DFT results

Calculations on tin on the zinc site with added hydrogen near the interface of a-Al₂O₃ on a-InGaZn₄O₇ (0.3 Å into the amorphous InGaZn4O7 from interface 1) with DFT-r2SCAN (remark: one site in one model; not checked against measurements) yield an E_b (positive if bound) vs. interstitial H 6.9 Å into amorphous InGaZn₄O₇, E_F at the conduction band minimum of amorphous InGaZn₄O₇ of -0.14 eV.